A neutral aluminum-on-iridium antisite defect in IrCoNi2Al4 (space group No. 107) (vs. pure elements, 32 atoms/cell) was studied in PBEsol, where its formation energy equals 2.13 eV. Within HSE06, a (10-10)-oriented film of Sc3As2S (film thickness ~10 Å, {211}-oriented with respect to the parent cubic axes) is found to have a workfunction of 3.90 eV. A substitutional cadmium impurity at the indium site (site 2 of 2) in epsilon-indium monoselenide (space group No. 187) (1-in-16 replacement) was studied in HSE06+D3(BJ) (remark: doubtful), where its M_tot per cell equals 0.500 μB and its largest on-site spin moment equals 0.065 μB. Ag2Al2S3Te (space group C2) was studied in r²SCAN, where its G_H equals 18.79 GPa, its VRH Young's modulus equals 51.07 GPa, its ν (Hill average) equals 0.359, its speed of sound (longitudinal, polycrystalline) equals 4.407 km/s, its v_t (polycrystal) equals 2.066 km/s and its Debye temperature derived from elastic moduli equals 242.5 K. Within r2SCANh, a substitutional hydrogen impurity at the oxygen site (site 3 of 8) in silica (space group No. 1) (1-in-32 replacement) (remark: doubtful) is found to have a theoretical largest energy gap near the Fermi level of 3.402 eV. As measured, undoped SiO2 (quartz, P3121) has a band gap of 9.0 eV (approximate). Within MN12-SX, Ba2Se3S (space group No. 1) (remark: doubtful: differences from other cells or methods may come from unequal k-meshes, smearings or other settings) is found to have a theoretical largest energy gap near the Fermi level of 1.881 eV and a theoretical HOMO-LUMO energy gap ΔE_HL of 1.881 eV. Within HSE06, the (100) surface plane of Fe2NiAs (space group No. 82) (9.1 Å thick layer) is found to have a theoretical bandgap energy of 0.00 eV. Within r2SCAN+rVV10, a neutral missing palladium atom (9-fold site) in pašavaite (Pd3Pb2Te2) (28-atom simulation cell) is found to have a density of states within about 0.4 eV of the Fermi energy of 0.327 states/eV per atom. FrSbO3 (space group No. 2) was studied in HSE06, where its theoretical largest energy gap near the Fermi level equals 3.894 eV and its theoretical HOMO-LUMO energy gap ΔE_HL equals 3.894 eV. Within r²SCAN, the (010) surface of InAlSe2 (space group Cc) (8.7 Å film) (remark: doubtful: it includes the strain energy of another functional's geometry) is found to have a surface energy σ of 0.11 J/m2. Within r2SCAN+D3(BJ)-ATM+SOC, a neutral missing selenium atom (next to 2 Cd and 2 Zn) in Mg2CdZn2Se5 (space group No. 119) (vs. pure elements, 30 atoms/cell) (remark: doubtful: it includes the strain energy of another functional's geometry) is found to have a formation energy of 3.22 eV. Within r²SCAN, a substitutional phosphorus impurity at the nitrogen site (next to 1 Ga, 2 Ge and 1 Zn) in Zn3Ga2Ge3N8 (space group No. 81) (1-in-16 replacement) is found to have a theoretical largest energy gap near the Fermi level of 1.313 eV and a theoretical HOMO-LUMO energy gap ΔE_HL of 1.313 eV. The (11-20) surface plane of ZrNbCGe (space group No. 164) (4.9 Å thick layer) was studied in HSE06, where its density of states within about 0.2 eV of the Fermi energy equals 0.527 states/eV per atom. Within PET-OMat-S (machine-learned potential), a substitutional mercury impurity at the gallium site in Mn3GaC (space group No. 166) (1-in-7 replacement) is found to have a substitutional energy of 1.26 eV. Within LDA, the (101) surface of Ti3Ru2Pt (space group P4/mmm) (5.9 Å film) is found to have a density of states within about 0.2 eV of the Fermi energy of 0.937 states/eV per atom. A (10-10) film of YCuPb (about 8 Å thick) was studied in PBEsol, where its cell parameter a equals 4.547 Å, its b equals 7.273 Å, its avg. NN distance r_NN equals 2.766 Å and its separation of the outermost nuclei along the surface normal equals 6.946 Å. Within vdW-DF-C09, CoCu8 (space group No. 139) is found to have a density of states within about 0.2 eV of the Fermi energy of 0.726 states/eV per atom, a degree of spin polarisation around E_F of -57.29 % and a largest on-site spin moment of 1.151 μB. Within r²SCAN, Si substituting for C in Ni3C (space group R-3c) (1 in 8) is found to have a substitutional energy of 0.74 eV. Ti3In2Se6 (space group C2/m) was studied in MACE-MPA-0 (machine-learned potential), where its enthalpy of formation equals -0.94 eV per atom. A (100)-oriented film of BaPdInSn2 (thickness t ≈ 10 Å (ordered-cell indices), Al substitution at the outermost In sites) was studied in HSE06, where its density of states within about 0.2 eV of the Fermi energy equals 0.444 states/eV per atom. The (001) surface plane of ScZrGe (space group No. 129) (22.5 Å thick layer) was studied in r2SCAN+rVV10, where its workfunction equals 3.21 eV. Within r²SCAN, a substitutional lithium impurity at the silver site (12-fold site) in Sr2Pt5Ag5 (space group No. 47) (1-in-10 replacement) is found to have a density of states within about 0.4 eV of the Fermi energy of 0.333 states/eV per atom. Within HSE06, BaMgAgGe2 (space group I-4m2) (remark: doubtful: it includes the strain energy of another functional's geometry) is found to have an enthalpy of formation of -0.45 eV per atom. The (010) surface plane of LuNi (space group No. 62) (6.0 Å thick layer) was studied in HSE06, where its workfunction equals 3.65 eV. Cd2SnPbAs2Sb2 (space group No. 1) was studied in r2SCAN+rVV10 (remark: doubtful: it includes the strain energy of another functional's geometry), where its enthalpy of formation equals -0.04 eV per atom. A substitutional silicon impurity at the germanium site (5-fold site) in LaCuNiGe2 (space group No. 67) (1-in-12 replacement) was studied in MS-PBEl (remark: doubtful: it includes the strain energy of another functional's geometry), where its substitutional energy equals 0.20 eV. Within optB88-vdW, CaIrInGa2Al (space group No. 51) is found to have a theoretical bandgap energy of 0.00 eV. Within SevenNet-0 (machine-learned potential), a neutral missing tellurium atom in In2STe2 (space group No. 43) (vs. pure elements, 30 atoms/cell) is found to have a formation energy of 0.99 eV. The (010) surface plane of CoPt3Ni2 (space group No. 65) (17.0 Å thick layer) was studied in WC (remark: doubtful: it includes the strain energy of another functional's geometry), where its surface energy σ equals 2.68 J/m2. Within MACE-MPA-0 (machine-learned potential), a neutral missing yttrium atom (next to 6 S) in Cs2Y2S3Te (space group No. 156) (vs. pure elements, 32 atoms/cell) is found to have a formation energy of 8.34 eV. A neutral missing sulfur atom (site 2 of 9) in a sheet of HfSn4S9Se (30-atom simulation cell) was studied in PBEsol, where its ionization potential (IP) equals 5.48 eV. ScAl4N5 (space group No. 71) was studied in HSE06, where its hole effective mass (harmonic mean over directions) equals 0.494 m_0.